{"formula": "K2TlIn", "sg": "F-43m", "case": "-0.8% uniaxial strain along [110]", "xc": "PBE", "volumetric mass density [g cm⁻³]": 4.798, "mean nearest-neighbour (NN) spacing [Å]": 3.530, "distance from potassium to the closest atom in its first coordination shell [Å]": 3.540, "distance from K to its farthest first-shell neighbor [Å]": 3.556, "strain averaged over the two transverse directions [%]": 0.321}
{"formula": "SnCuCaO4", "sg": "I4mm, tetragonal", "xc": "PBEsol", "cell parameter a [Å]": 3.763, "lattice parameter c [Å]": 11.53, "volumetric mass density [g cm⁻³]": 5.827, "mean nearest-neighbour (NN) spacing [Å]": 2.043}
{"formula": "quartz (silica)", "sg": "P3121, trigonal", "observed": "SiO2 (amorphous): electron mass = 0.5 m_e (film, tunnelling effective mass, thermally grown thin oxide, Fowler-Nordheim tunnelling)", "xc": "PBE", "effective mass of electrons [m_0]": 0.50}
{"formula": "Ti2WC2Si", "sg": "P63mc", "xc": "PET-MAD-S 1.6 (machine-learned potential)", "formation energy from the elements [eV per atom]": -0.72}
{"formula": "Sn4Pt", "sg": "Ccce, orthorhombic", "case": "+1.5% equibiaxial strain in (001)", "xc": "PBEsol", "remark": "doubtful", "mean density of states in a window of roughly ±0.2 eV centred on EF [states/eV per atom]": 0.355, "strain-induced change in total energy [meV atom⁻¹]": 3.530}
{"formula": "GaVS2Se2", "sg": "Pm", "case": "+3.6% shear strain between [001] and [010]", "xc": "PBE+D3(BJ)", "mean nearest-neighbour (NN) spacing [Å]": 2.372, "distance from gallium to the closest atom in its first coordination shell [Å]": 2.375, "distance from Ga to its farthest first-shell neighbor [Å]": 2.597}
{"formula": "NiCo5Fe2", "sg": "P4/mmm, tetragonal", "case": "-2% uniaxial strain parallel to [001]", "xc": "PBEsol", "cell parameter a [Å]": 2.463, "lattice parameter c [Å]": 13.85, "volumetric mass density [g cm⁻³]": 9.191, "mean nearest-neighbour (NN) spacing [Å]": 2.440, "distance from nickel to the closest atom in its first coordination shell [Å]": 2.439, "distance from Ni to its farthest first-shell neighbor [Å]": 2.463}
{"formula": "MoWTaP3", "sg": "P3m1, trigonal", "xc": "PET-OMAD-S (machine-learned potential)", "Voigt–Reuss–Hill shear modulus [GPa]": 116.3, "Young's modulus (Voigt–Reuss–Hill average) [GPa]": 296.4, "C11 [GPa]": 296.9, "C12 [GPa]": 130.4, "C13 [GPa]": 185.9, "C33 [GPa]": 433.5}
{"formula": "AgCrHfS4", "sg": "P2/m", "case": "+1.6% uniaxial strain along [100]", "xc": "LDA", "highest spin magnetic moment among all atomic sites [Bohr magnetons]": 2.632}
{"formula": "ScTlAs2", "sg": "P3m1", "case": "at 4 GPa", "xc": "PBE", "volumetric mass density [g cm⁻³]": 6.611, "mean nearest-neighbour (NN) spacing [Å]": 2.664, "average Tl-site bond length (4 nearest neighbors) [Å]": 2.709}
{"formula": "NaZnCoF6", "sg": "P42nm", "xc": "PBE+U", "cell parameter a [Å]": 4.844, "lattice parameter c [Å]": 9.627}
{"formula": "ordered Ga0.5Al0.5As", "sg": "Pmn21, orthorhombic", "xc": "revTPSS", "mean atomic volume [Å³ per atom]": 22.9}
{"formula": "Al4In2N5Sb", "sg": "P3m1, trigonal", "case": "-2% equibiaxial strain in (0001)", "xc": "LDA", "mean atomic volume [Å³ per atom]": 13.5}
{"formula": "potassium fluoride (KF)", "sg": "Fm-3m, cubic", "case": "under 10 GPa pressure", "observed": "KF (Fm-3m) at ambient pressure: band gap = 10.8 eV", "xc": "rSCAN", "calculated lowest direct band-gap energy E_dir [eV]": 7.904}
{"formula": "Ga4SbAs3", "sg": "P-43m", "case": "-3% uniaxial strain along [110]", "xc": "PBEsol", "mean atomic volume [Å³ per atom]": 23.7}
{"formula": "VSnS4", "case": "sheet", "xc": "WC", "E_vac − EF [eV]": 5.92}
{"formula": "HfPdPbO4", "sg": "I4mm, tetragonal", "xc": "HSE06", "calculated electronic band gap [eV]": 1.60}
{"formula": "MoTeBr", "sg": "F-43m, cubic", "xc": "PBE", "formation energy from the elements [eV per atom]": -0.33}
{"formula": "Ni4LaC", "sg": "P6/mmm, hexagonal", "xc": "PBE", "cell parameter a [Å]": 5.131, "lattice parameter c [Å]": 6.788}
{"formula": "HgMnTe2", "sg": "Cm", "xc": "MACE-MPA-0 (machine-learned potential)", "formation energy from the elements [eV per atom]": -0.18}
{"formula": "ordered CrHf0.5Zr0.5N2", "sg": "P2/m, monoclinic", "xc": "r2SCAN", "mean density of states in a window of roughly ±0.2 eV centred on EF [states/eV per atom]": 0.215, "spin polarisation near the Fermi level [%]": -64.09, "highest spin magnetic moment among all atomic sites [Bohr magnetons]": 2.435}
{"formula": "rock-salt sodium chloride", "sg": "Fm-3m, cubic", "observed": "band gap = 8.8 eV (single crystal, approximate, from Wannier-Mott exciton series limit)", "xc": "HSE06@PBE", "calculated electronic band gap [eV]": 6.28}
{"formula": "Cu3Sr2O4Br2", "sg": "I4/mmm, tetragonal", "xc": "PW91", "mean density of states in a window of roughly ±0.4 eV centred on EF [states/eV per atom]": 0.324, "highest spin magnetic moment among all atomic sites [Bohr magnetons]": 0.000}
{"formula": "zirconium disulfide (ZrS2)", "case": "nanosheet", "xc": "PBEsol", "lowest zone-center optical phonon frequency (negative if imaginary) [1/cm]": 159.9}